Calculated properties

- Bi1 Ga1 O3 (P2₁/m): r2SCAN density ρ 8.16 g/cm³, energy relative to competing phases 71 meV atom⁻¹, cohesive energy 4.36 eV per atom
- S1 Sc2 Te2 (R3̄m): r2SCAN+rVV10 density ρ 4.81 g/cm³, energy relative to competing phases 97 meV atom⁻¹, cohesive energy 4.90 eV per atom
- O6 Pb2 Ti1 (Pbcn): r2SCAN density ρ 8.30 g/cm³, energy relative to competing phases 7 meV atom⁻¹, cohesive energy 4.78 eV per atom
- Eu1 N3 Ni3 (Pmm2): r2SCAN density ρ 5.61 g/cm³, energy relative to competing phases 54 meV atom⁻¹, cohesive energy 4.66 eV per atom, DOS at E_F 0.67 per eV per atom
- Al1 Au1 Mn2 (Fm3̄m): r2SCAN density ρ 9.01 g/cm³, energy relative to competing phases 135 meV atom⁻¹, cohesive energy 3.60 eV per atom, DOS at E_F 0.48 per eV per atom
- LaFe2Co11 (P4/mbm): r2SCAN density ρ 8.31 g/cm³, energy relative to competing phases 48 meV atom⁻¹, cohesive energy 4.69 eV per atom, DOS at E_F 0.93 per eV per atom
- Fe1 Sc1 Se3 (Cmme): r2SCAN+rVV10 density ρ 4.81 g/cm³, cohesive energy 4.52 eV per atom
- Cu3 Ni1 (R3̄m): r2SCAN density ρ 9.25 g/cm³, energy relative to competing phases 17 meV atom⁻¹, cohesive energy 4.07 eV per atom, DOS at E_F 0.58 per eV per atom
- Pt2CrTiO6 (Pm): r2SCAN+U density ρ 8.99 g/cm³, energy relative to competing phases 110 meV atom⁻¹, DOS at E_F 0.03 per eV per atom
- Cr1 S4 Zn2 (C2/m): r2SCAN+rVV10 density ρ 3.91 g/cm³, energy relative to competing phases 176 meV atom⁻¹, cohesive energy 3.56 eV per atom
- As4 Pt1 Si2 (R3̄): r2SCAN+rVV10 density ρ 6.27 g/cm³, energy relative to competing phases 26 meV atom⁻¹, cohesive energy 4.29 eV per atom
- ilmenite-type ZnSnO₃ (R3̄): r2SCAN density ρ 6.76 g/cm³, energy relative to competing phases 55 meV atom⁻¹, cohesive energy 4.37 eV per atom